First-principles data

With rVV10, we obtain for SiHBr3·H2O (P1) a ΔEf of -0.69 eV atom⁻¹.

With PBE, we obtain for Ti3CO2 (C2/m) a ρ_calc of 5.16 g/cc, an energy relative to the most stable decomposition products of -20 meV/atom, an E_coh per atom of 6.97 eV atom⁻¹ and a density of states at the Fermi level of 0.51 per eV per atom.

Calculations on Sc3Zr5Co4Si8 (Pm) with PBEsol, at 300 K with vibrations yield a PBEsol volume at 300 K including vibrational effects of 15.81 A^3/atom.

With r2SCAN+U, we obtain for NaFeF3 (sodium iron trifluoride) (Pnma) a ρ_calc of 3.72 g/cc and an energy relative to the most stable decomposition products of -2 meV/atom.

With r2SCAN with independent particles and HSE06's gap, where absorption reaches 1 per μm, we obtain for Ca2MgP2 (Pnma) (gap: HSE06, wavelength: 589, thickness: 500) an optical absorption edge taken at α = 1 μm⁻¹ of 2.38 eV.

With r²SCAN, we obtain for YPtSb (yttrium platinum antimonide) (P63mc) a ΔEf of -1.25 eV atom⁻¹.

Calculations on MgTe (magnesium telluride) (P42/mnm) with r²SCAN yield a ΔEf of -1.03 eV atom⁻¹. Experiment gives MgTe (wurtzite (B4), P63mc) a formation enthalpy of -208 kJ/mol, or -1.08 eV/atom (298 K).

Calculations on Tl2AgSbSe3 (P213) with HSE06 yield a theoretical min. direct gap of 1.53 eV.